{"compound": "orthorhombic Bi6Cr2O15", "space_group": "Ccc2", "method": "r2SCAN", "static ε_r": 22}